1. La3Sc2Zn3 (Immm): r2SCAN ⟨V_Bader⟩(La) 26.6 Å3, ⟨V_Bader⟩(Sc) 20.3 Å3, ⟨V_Bader⟩(Zn) 28.8 Å3
2. KNa₄CuO₂Te (P4/mmm): r2SCAN ⟨V_Bader⟩(K) 18.4 Å3, ⟨V_Bader⟩(Na) 10.9 Å3, ⟨V_Bader⟩(Cu) 34.1 Å3, ⟨V_Bader⟩(O) 20.5 Å3, ⟨V_Bader⟩(Te) 57.7 Å3
3. La₃Ag₉Zn₂ (Immm): r2SCAN ⟨V_Bader⟩(La) 23.4 Å3, ⟨V_Bader⟩(Ag) 22.1 Å3, ⟨V_Bader⟩(Zn) 17.1 Å3
4. Ti2PtAuAl2 (P-6m2): r2SCAN ⟨V_Bader⟩(Ti) 10.8 Å3, ⟨V_Bader⟩(Pt) 29.8 Å3, ⟨V_Bader⟩(Au) 28.9 Å3, ⟨V_Bader⟩(Al) 7.5 Å3
5. Zr₃SeCl₇ (P3m1): r2SCAN+rVV10 ⟨V_Bader⟩(Zr) 13.7 Å3, ⟨V_Bader⟩(Se) 32.1 Å3, ⟨V_Bader⟩(Cl) 29.5 Å3
6. FrLiHgPo2 (Cmme): r2SCAN+rVV10 ⟨V_Bader⟩(Fr) 45.3 Å3, ⟨V_Bader⟩(Li) 4.4 Å3, ⟨V_Bader⟩(Hg) 32.5 Å3, ⟨V_Bader⟩(Po) 55.4 Å3
7. SrCa(SO₄)₂ (P-3m1): r2SCAN ⟨V_Bader⟩(Sr) 17.1 Å3, ⟨V_Bader⟩(Ca) 12.4 Å3, ⟨V_Bader⟩(S) 3.4 Å3, ⟨V_Bader⟩(O) 16.6 Å3
8. BaAg₆Ga₂ (P4/mmm): r2SCAN ⟨V_Bader⟩(Ba) 26.6 Å3, ⟨V_Bader⟩(Ag) 19.9 Å3, ⟨V_Bader⟩(Ga) 20.5 Å3